When Eu2MgWO6 in I4/m, #87 is calculated with r²SCAN, the site moments (Eu) is 6.65 μB and the site moments (W) is 0.16 μB.

When Tl3UF8 in I4/mmm, #139 is calculated with r2SCAN+U, the site moments (U) is 0.88 μB.

We ran r²SCAN on Y3Sc3In2 in Pmmm, #47 and found that its site moments (In) is -0.08 μB.

We ran r²SCAN on UCm4O10 in I4/m, #87 and found that its site moments (U) is 0.22 μB and its site moments (Cm) is 6.11 μB.